Calculated properties

Tl2HgSiSe4 (I-42m), pressurized to 2 GPa
functional: HSE06
average volume per atom: 26.2 Å³ per atom